Relaxed structures from a DFT study of interstitial Au at the Frank partial of interstitial type in Si (Fd-3m)

They can include metastable forms and reference structures, such as a clean host or a free molecule. Learned potentials proposed many of the starting structures, and made any amorphous part.

The defect in the dipole's cell (AuSi624, charge +1), relaxed in r2SCAN:
625
Lattice="20.0514 -20.3168 -0.0005 20.2121 20.3168 -0.0013 0 0 15.3992" pbc="T T T"
Si 25.355 -12.403 0.017
Si 18.647 -9.759 0.015
Si 14.12 -9.154 -0.001
Si 20.895 -9.015 0.036
Si 14.134 -6.764 0.039
Si 18.799 9.022 0.035
Si 21.044 9.778 0.011
Si 14.342 12.389 0.017
Si 25.368 -10.062 0.054
Si 27.654 -9.543 0.097
Si 27.651 -7.165 0.109
Si 20.916 -6.665 0.075
Si 29.926 -6.627 0.107
Si 23.195 -5.985 0.095
Si 16.369 -5.895 0.064
Si 29.961 -4.252 0.12
Si 23.23 -3.61 0.134
Si 16.381 -3.516 0.115
Si 11.799 -2.805 0.117
Si 18.658 -2.738 0.125
Si 21.031 2.754 0.121
Si 27.889 2.919 0.106
Si 23.305 3.543 0.108
Si 16.452 3.603 0.135
Si 23.321 5.93 0.055
Si 16.496 5.978 0.096
Si 9.778 6.554 0.129
Si 18.773 6.671 0.073
Si 12.043 7.132 0.115
Si 12.043 9.51 0.097
Si 14.325 10.047 0.055
Si 25.516 -2.914 0.155
Si 18.708 -0.366 0.19
Si 20.983 0.38 0.189
Si 14.166 2.892 0.164
Si 9.757 4.16 0.174
Si 25.458 -0.491 0.257
Si 14.175 0.473 0.277
Si 11.914 -0.293 0.424
Si 27.687 0.276 0.378
Si 8.297 -1.332 1.471
Si 31.324 1.345 1.537
Si 6.01 -1.131 1.596
Si 33.634 1.148 1.628
Si 35.846 -1.945 1.742
Si 33.734 -1.117 1.667
Si 5.949 1.129 1.653
Si 3.838 1.957 1.739
Si 37.801 1.98 1.739
Si 22.085 18.355 1.732
Si 19.738 -19.145 1.754
Si 17.557 -15.995 1.837
Si 6.384 -4.755 1.838
Si 8.503 -3.626 1.837
Si 31.197 3.678 1.833
Si 33.319 4.798 1.833
Si 22.128 16.015 1.833
Si 19.938 19.162 1.752
Si 24.115 -16.061 1.869
Si 19.752 -15.205 1.854
Si 26.441 -13.257 1.942
Si 13.088 -13.19 1.861
Si 19.749 -12.875 1.896
Si 15.271 -12.223 1.883
Si 21.984 -12.152 1.917
Si 15.275 -9.865 1.921
Si 10.816 -9.544 1.884
Si 17.503 -9.015 1.943
Si 10.856 -7.171 1.881
Si 33.337 -4.75 1.896
Si 35.627 -4.247 1.869
Si 6.36 4.736 1.897
Si 26.685 6.221 1.908
Si 28.853 7.281 1.869
Si 22.193 9.043 1.94
Si 28.888 9.646 1.875
Si 24.417 9.911 1.916
Si 17.707 12.154 1.917
Si 24.427 12.265 1.882
Si 19.939 12.888 1.894
Si 13.258 13.242 1.941
Si 26.612 13.238 1.861
Si 19.935 15.219 1.853
Si 28.741 -10.453 2.028
Si 22.002 -9.82 1.958
Si 24.279 -9.204 1.981
Si 31.009 -7.521 2.035
Si 24.293 -6.845 2.016
Si 17.517 -6.653 1.985
Si 26.576 -6.245 2.038
Si 12.98 -6.019 1.967
Si 19.779 -5.884 2.004
Si 12.967 -3.585 2.032
Si 19.809 -3.518 2.045
Si 15.229 -2.732 2.047
Si 24.465 2.777 2.045
Si 19.882 3.533 2.043
Si 26.652 3.834 1.954
Si 19.915 5.897 2.001
Si 13.11 6.201 2.044
Si 22.174 6.681 1.979
Si 15.389 6.823 2.018
Si 8.694 7.486 2.039
Si 15.412 9.186 1.983
Si 17.686 9.819 1.957
Si 10.959 10.421 2.027
Si 26.601 -3.844 2.068
Si 28.922 -3.371 2.083
Si 22.099 -2.792 2.064
Si 22.125 -0.408 2.124
Si 17.57 0.424 2.122
Si 17.595 2.799 2.064
Si 10.792 3.155 2.134
Si 13.071 3.796 2.08
Si 15.304 -0.339 2.175
Si 24.398 0.356 2.174
Si 10.876 0.719 2.424
Si 28.947 -1.032 2.519
Au 28.155 1.401 2.602
Si 8.824 -0.064 3.333
Si 30.893 0.002 3.395
Si 5.032 -1.919 3.543
Si 32.589 -1.625 3.609
Si 2.877 -1.154 3.648
Si 7.149 1.598 3.573
Si 34.635 1.94 3.562
Si 20.751 -18.341 3.682
Si 36.842 -1.143 3.668
Si 2.838 1.158 3.664
Si 36.794 1.17 3.652
Si 18.928 18.357 3.681
Si 20.828 -16 3.775
Si 23.045 -15.265 3.796
Si 16.464 -15.227 3.767
Si 23.075 -12.953 3.84
Si 16.428 -12.906 3.807
Si 18.64 -12.103 3.825
Si 11.973 -10.178 3.813
Si 9.708 -6.527 3.8
Si 5.179 -4.207 3.754
Si 9.726 -4.138 3.786
Si 32.261 -3.904 3.823
Si 7.444 3.881 3.819
Si 34.508 4.233 3.754
Si 30.052 4.371 3.77
Si 30.035 6.709 3.797
Si 32.167 7.793 3.791
Si 27.74 10.272 3.812
Si 21.05 12.118 3.823
Si 27.783 12.634 3.792
Si 23.26 12.933 3.804
Si 16.617 12.957 3.839
Si 16.645 15.272 3.797
Si 23.223 15.253 3.764
Si 18.859 16.014 3.774
Si 25.355 -12.401 3.868
Si 25.369 -10.06 3.906
Si 18.641 -9.765 3.866
Si 27.655 -9.539 3.95
Si 14.132 -9.138 3.851
Si 20.888 -9.025 3.887
Si 14.139 -6.753 3.89
Si 20.905 -6.679 3.926
Si 23.182 -6.011 3.946
Si 16.373 -5.89 3.915
Si 27.9 3.378 3.9
Si 23.326 5.929 3.908
Si 16.496 5.979 3.946
Si 18.774 6.672 3.924
Si 25.551 6.829 3.886
Si 18.799 9.022 3.885
Si 25.574 9.216 3.85
Si 21.045 9.778 3.863
Si 14.325 10.048 3.906
Si 14.341 12.391 3.87
Si 27.654 -7.159 3.966
Si 29.928 -6.611 3.985
Si 29.957 -4.226 4.04
Si 23.207 -3.645 3.985
Si 16.384 -3.512 3.965
Si 25.491 -2.983 4.017
Si 11.799 -2.806 3.968
Si 18.661 -2.736 3.976
Si 18.711 -0.364 4.039
Si 20.986 0.381 4.04
Si 21.033 2.754 3.973
Si 14.166 2.893 4.014
Si 23.307 3.547 3.96
Si 16.452 3.604 3.986
Si 9.757 4.16 4.024
Si 9.778 6.555 3.979
Si 12.043 7.132 3.966
Si 12.043 9.511 3.95
Si 25.441 -0.583 4.131
Si 14.174 0.473 4.127
Si 11.913 -0.293 4.274
Si 27.759 -0.275 4.351
Si 8.297 -1.331 5.321
Si 31.368 1.345 5.34
Si 6.009 -1.13 5.446
Si 33.76 -1.116 5.536
Si 5.948 1.13 5.503
Si 33.66 1.146 5.467
Si 19.738 -19.144 5.602
Si 35.865 -1.95 5.603
Si 3.838 1.958 5.588
Si 37.802 1.981 5.586
Si 22.084 18.356 5.582
Si 19.937 19.162 5.602
Si 24.115 -16.061 5.719
Si 17.558 -15.994 5.686
Si 19.753 -15.204 5.704
Si 13.084 -13.197 5.717
Si 19.751 -12.874 5.746
Si 15.267 -12.226 5.738
Si 10.812 -9.553 5.741
Si 10.855 -7.178 5.737
Si 6.383 -4.754 5.689
Si 35.628 -4.249 5.721
Si 8.502 -3.625 5.688
Si 31.181 3.662 5.675
Si 6.36 4.737 5.747
Si 33.306 4.789 5.687
Si 28.845 7.252 5.741
Si 28.884 9.625 5.742
Si 24.427 12.267 5.734
Si 19.938 12.888 5.744
Si 26.611 13.239 5.713
Si 19.935 15.219 5.703
Si 22.127 16.016 5.683
Si 26.441 -13.256 5.793
Si 21.986 -12.15 5.768
Si 15.273 -9.868 5.774
Si 22.005 -9.817 5.809
Si 24.281 -9.198 5.834
Si 17.501 -9.017 5.795
Si 17.516 -6.655 5.837
Si 12.979 -6.021 5.819
Si 33.337 -4.749 5.755
Si 26.717 6.092 5.818
Si 22.176 6.679 5.832
Si 22.194 9.041 5.791
Si 15.412 9.186 5.833
Si 17.685 9.819 5.807
Si 24.416 9.913 5.772
Si 17.706 12.154 5.767
Si 13.258 13.243 5.798
Si 28.741 -10.452 5.879
Si 31.011 -7.524 5.898
Si 24.3 -6.838 5.87
Si 26.584 -6.234 5.898
Si 19.778 -5.886 5.856
Si 26.614 -3.833 5.941
Si 12.967 -3.587 5.883
Si 19.808 -3.521 5.897
Si 22.097 -2.797 5.916
Si 15.228 -2.733 5.897
Si 24.472 2.747 5.876
Si 17.596 2.799 5.913
Si 19.883 3.533 5.894
Si 26.716 3.65 5.911
Si 13.071 3.796 5.93
Si 19.916 5.897 5.851
Si 13.11 6.201 5.895
Si 15.389 6.824 5.868
Si 8.694 7.487 5.889
Si 10.959 10.42 5.882
Si 28.905 -3.238 6.01
Si 22.125 -0.416 5.97
Si 15.305 -0.339 6.024
Si 24.395 0.342 6.029
Si 17.571 0.423 5.971
Si 10.792 3.155 5.983
Si 10.876 0.719 6.274
Si 28.856 -0.827 6.404
Si 8.823 -0.063 7.183
Si 30.891 0.072 7.218
Si 5.031 -1.918 7.393
Si 32.554 -1.599 7.448
Si 7.148 1.599 7.423
Si 34.644 1.942 7.408
Si 20.75 -18.341 7.531
Si 2.876 -1.151 7.497
Si 36.851 -1.141 7.526
Si 2.838 1.16 7.513
Si 36.8 1.172 7.503
Si 18.935 18.357 7.536
Si 20.828 -16 7.625
Si 23.045 -15.264 7.646
Si 16.465 -15.225 7.616
Si 5.179 -4.206 7.604
Si 9.726 -4.139 7.636
Si 29.972 4.178 7.631
Si 34.508 4.235 7.603
Si 29.993 6.573 7.649
Si 32.127 7.732 7.644
Si 27.782 12.635 7.644
Si 16.646 15.27 7.649
Si 23.223 15.254 7.614
Si 18.859 16.015 7.624
Si 23.076 -12.952 7.69
Si 16.431 -12.903 7.658
Si 25.356 -12.4 7.719
Si 18.644 -12.098 7.675
Si 11.956 -10.221 7.664
Si 18.648 -9.758 7.716
Si 14.117 -9.158 7.702
Si 20.896 -9.013 7.737
Si 14.133 -6.766 7.74
Si 9.707 -6.526 7.651
Si 32.252 -3.886 7.673
Si 7.444 3.882 7.668
Si 25.557 6.818 7.738
Si 18.799 9.022 7.734
Si 25.576 9.208 7.698
Si 21.045 9.777 7.712
Si 27.737 10.274 7.667
Si 21.05 12.118 7.672
Si 14.341 12.39 7.723
Si 23.259 12.934 7.655
Si 16.617 12.956 7.69
Si 25.371 -10.059 7.757
Si 27.657 -9.536 7.802
Si 27.656 -7.157 7.821
Si 20.919 -6.663 7.777
Si 29.925 -6.595 7.839
Si 23.199 -5.979 7.797
Si 16.368 -5.897 7.765
Si 23.239 -3.603 7.838
Si 16.38 -3.517 7.815
Si 11.799 -2.806 7.818
Si 18.658 -2.739 7.826
Si 21.04 2.75 7.819
Si 27.913 2.825 7.814
Si 23.321 3.531 7.804
Si 16.452 3.603 7.835
Si 23.331 5.917 7.755
Si 16.496 5.978 7.795
Si 9.778 6.555 7.829
Si 18.774 6.671 7.773
Si 12.043 7.131 7.817
Si 12.043 9.51 7.803
Si 14.325 10.048 7.757
Si 29.948 -4.208 7.899
Si 25.526 -2.9 7.868
Si 18.71 -0.367 7.887
Si 20.986 0.377 7.887
Si 14.166 2.891 7.863
Si 9.757 4.16 7.874
Si 25.52 -0.476 7.982
Si 14.174 0.472 7.975
Si 11.913 -0.293 8.123
Si 27.774 0.297 8.16
Si 8.297 -1.331 9.17
Si 31.388 1.351 9.204
Si 6.01 -1.129 9.294
Si 33.676 1.147 9.315
Si 35.851 -1.948 9.449
Si 33.744 -1.115 9.378
Si 5.947 1.131 9.353
Si 3.835 1.958 9.44
Si 37.804 1.983 9.438
Si 22.086 18.36 9.433
Si 19.739 -19.143 9.454
Si 17.558 -15.992 9.536
Si 6.382 -4.753 9.539
Si 8.502 -3.625 9.538
Si 31.19 3.655 9.535
Si 33.308 4.788 9.538
Si 22.125 16.021 9.53
Si 19.939 19.164 9.456
Si 24.116 -16.061 9.568
Si 19.754 -15.202 9.554
Si 26.442 -13.256 9.642
Si 13.082 -13.202 9.565
Si 19.753 -12.871 9.596
Si 15.265 -12.227 9.586
Si 21.988 -12.146 9.617
Si 15.272 -9.87 9.623
Si 10.809 -9.564 9.587
Si 17.501 -9.017 9.644
Si 10.855 -7.186 9.584
Si 33.335 -4.74 9.601
Si 35.628 -4.249 9.571
Si 6.361 4.737 9.597
Si 28.84 7.224 9.581
Si 22.194 9.037 9.638
Si 28.886 9.605 9.584
Si 24.417 9.908 9.618
Si 17.707 12.153 9.617
Si 24.427 12.264 9.582
Si 19.938 12.888 9.593
Si 26.61 13.24 9.563
Si 13.256 13.251 9.646
Si 19.935 15.219 9.552
Si 28.742 -10.452 9.729
Si 22.009 -9.811 9.658
Si 24.285 -9.188 9.683
Si 31.008 -7.515 9.746
Si 24.307 -6.825 9.718
Si 17.517 -6.656 9.685
Si 26.588 -6.212 9.744
Si 12.977 -6.026 9.668
Si 19.779 -5.884 9.704
Si 12.966 -3.59 9.732
Si 19.81 -3.52 9.746
Si 15.226 -2.735 9.747
Si 24.47 2.748 9.74
Si 19.885 3.531 9.74
Si 26.728 3.613 9.723
Si 19.917 5.895 9.699
Si 26.72 6.058 9.656
Si 13.111 6.197 9.743
Si 22.178 6.674 9.677
Si 15.389 6.822 9.717
Si 8.694 7.487 9.739
Si 15.412 9.184 9.683
Si 17.685 9.818 9.656
Si 10.959 10.426 9.732
Si 26.624 -3.804 9.782
Si 28.902 -3.162 9.839
Si 22.098 -2.791 9.764
Si 22.122 -0.414 9.82
Si 17.568 0.422 9.818
Si 17.596 2.797 9.761
Si 10.792 3.154 9.833
Si 13.071 3.794 9.779
Si 15.302 -0.341 9.872
Si 24.388 0.35 9.873
Si 10.877 0.719 10.123
Si 28.817 -0.718 10.155
Si 8.824 -0.062 11.033
Si 30.864 0.076 11.065
Si 5.033 -1.915 11.242
Si 32.538 -1.59 11.293
Si 2.878 -1.152 11.349
Si 7.148 1.599 11.272
Si 34.647 1.941 11.263
Si 20.747 -18.34 11.385
Si 36.842 -1.142 11.374
Si 2.835 1.159 11.366
Si 36.802 1.171 11.355
Si 18.928 18.356 11.385
Si 20.829 -15.999 11.474
Si 23.047 -15.263 11.495
Si 16.466 -15.225 11.466
Si 23.077 -12.951 11.539
Si 16.431 -12.903 11.506
Si 18.644 -12.098 11.524
Si 11.955 -10.223 11.513
Si 14.116 -9.159 11.55
Si 9.706 -6.53 11.498
Si 5.177 -4.203 11.452
Si 9.726 -4.141 11.484
Si 32.251 -3.878 11.521
Si 7.444 3.881 11.518
Si 29.966 4.177 11.481
Si 34.51 4.233 11.454
Si 29.989 6.57 11.496
Si 32.124 7.729 11.491
Si 25.577 9.199 11.541
Si 27.739 10.264 11.508
Si 21.048 12.117 11.52
Si 27.783 12.628 11.489
Si 23.254 12.943 11.496
Si 16.618 12.956 11.539
Si 16.648 15.27 11.496
Si 23.219 15.26 11.459
Si 18.86 16.014 11.473
Si 25.357 -12.397 11.567
Si 25.373 -10.055 11.605
Si 18.648 -9.758 11.565
Si 27.658 -9.531 11.649
Si 20.897 -9.012 11.586
Si 14.133 -6.768 11.589
Si 20.92 -6.661 11.625
Si 23.2 -5.976 11.645
Si 16.367 -5.898 11.613
Si 23.327 5.919 11.607
Si 16.496 5.977 11.644
Si 18.773 6.67 11.621
Si 25.558 6.803 11.571
Si 18.797 9.021 11.583
Si 12.045 9.504 11.646
Si 21.043 9.776 11.559
Si 14.325 10.049 11.605
Si 14.341 12.392 11.569
Si 27.656 -7.149 11.664
Si 29.92 -6.571 11.679
Si 29.94 -4.17 11.724
Si 23.24 -3.6 11.685
Si 16.38 -3.518 11.664
Si 25.526 -2.892 11.712
Si 11.799 -2.808 11.667
Si 18.657 -2.739 11.674
Si 18.703 -0.367 11.735
Si 20.975 0.378 11.732
Si 21.033 2.751 11.67
Si 27.899 2.832 11.662
Si 14.166 2.891 11.713
Si 23.31 3.537 11.654
Si 16.452 3.602 11.684
Si 9.757 4.159 11.724
Si 9.778 6.553 11.678
Si 12.044 7.127 11.664
Si 25.515 -0.469 11.827
Si 14.175 0.472 11.826
Si 11.913 -0.294 11.973
Si 27.771 0.305 11.996
Si 8.298 -1.33 13.019
Si 6.011 -1.13 13.145
Si 31.381 1.355 13.052
Si 33.729 -1.116 13.227
Si 5.949 1.13 13.203
Si 33.668 1.147 13.166
Si 19.733 -19.144 13.307
Si 35.84 -1.947 13.297
Si 3.838 1.958 13.289
Si 37.796 1.982 13.295
Si 22.086 18.356 13.283
Si 19.939 19.162 13.303
Si 24.115 -16.061 13.418
Si 17.561 -15.993 13.385
Si 19.755 -15.203 13.403
Si 13.084 -13.199 13.412
Si 19.753 -12.872 13.445
Si 15.266 -12.226 13.434
Si 10.81 -9.561 13.435
Si 10.855 -7.183 13.432
Si 6.383 -4.751 13.384
Si 33.338 -4.741 13.444
Si 35.63 -4.249 13.417
Si 8.502 -3.624 13.385
Si 31.192 3.659 13.38
Si 6.36 4.736 13.446
Si 33.31 4.791 13.387
Si 28.841 7.232 13.428
Si 28.886 9.611 13.431
Si 24.406 9.929 13.446
Si 24.422 12.278 13.42
Si 19.939 12.887 13.443
Si 26.609 13.243 13.405
Si 19.935 15.218 13.402
Si 22.127 16.016 13.383
Si 26.441 -13.257 13.491
Si 21.988 -12.147 13.466
Si 15.273 -9.869 13.471
Si 22.008 -9.812 13.507
Si 24.285 -9.19 13.531
Si 17.501 -9.017 13.493
Si 17.516 -6.656 13.534
Si 12.977 -6.025 13.516
Si 19.913 5.896 13.548
Si 26.714 6.081 13.504
Si 22.171 6.678 13.525
Si 22.19 9.042 13.486
Si 15.413 9.184 13.531
Si 17.686 9.818 13.506
Si 17.707 12.153 13.467
Si 13.257 13.249 13.492
Si 28.741 -10.454 13.575
Si 31.011 -7.53 13.571
Si 24.305 -6.827 13.566
Si 26.587 -6.217 13.591
Si 19.778 -5.884 13.553
Si 26.62 -3.808 13.624
Si 12.966 -3.59 13.582
Si 19.807 -3.521 13.594
Si 22.094 -2.793 13.611
Si 15.227 -2.735 13.596
Si 17.594 2.798 13.612
Si 24.455 2.752 13.591
Si 19.881 3.532 13.59
Si 26.703 3.638 13.55
Si 13.072 3.795 13.629
Si 13.111 6.199 13.593
Si 15.39 6.822 13.566
Si 8.694 7.486 13.588
Si 10.96 10.416 13.57
Si 28.9 -3.171 13.685
Si 22.105 -0.415 13.664
Si 15.304 -0.34 13.724
Si 17.57 0.422 13.67
Si 24.361 0.352 13.706
Si 10.792 3.154 13.683
Si 28.835 -0.715 13.995
Si 10.877 0.719 13.973
Si 8.824 -0.064 14.883
Si 30.861 0.089 14.926
Si 5.033 -1.92 15.092
Si 32.523 -1.592 15.145
Si 7.15 1.598 15.122
Si 34.623 1.941 15.123
Si 20.751 -18.342 15.233
Si 2.879 -1.153 15.198
Si 36.843 -1.142 15.217
Si 2.838 1.158 15.214
Si 36.784 1.171 15.211
Si 18.929 18.356 15.231
Si 20.828 -16.001 15.324
Si 23.045 -15.266 15.345
Si 16.47 -15.225 15.314
Si 9.707 -6.522 15.345
Si 5.18 -4.208 15.303
Si 9.726 -4.136 15.333
Si 29.982 4.203 15.326
Si 34.514 4.236 15.301
Si 29.998 6.593 15.344
Si 32.133 7.741 15.338
Si 27.736 10.284 15.349
Si 27.782 12.642 15.334
Si 16.645 15.271 15.347
Si 23.223 15.252 15.313
Si 18.859 16.014 15.323
Si 23.075 -12.954 15.388
Si 16.432 -12.903 15.354
Si 18.644 -12.099 15.373
Si 11.959 -10.213 15.361
Si 32.26 -3.888 15.368
Si 7.444 3.881 15.368
Si 25.527 6.876 15.384
Si 25.561 9.248 15.369
Si 21.05 12.118 15.371
Si 23.26 12.932 15.351
Si 16.617 12.957 15.389
